Computed values

According to DFT (PBEsol), N on Si's site in diamond cubic Si (Fd-3m) (charge -1, N relaxed off the site) (remark: from a small supercell, whose images affect the defect strongly) has a nitrogen–silicon separation (3 closest Si atoms neighbouring N or its initial position) of 1.84 Å and an interatomic distance between N and the 4th nearest of the silicon atoms neighboring it or its starting position of 3.01 Å.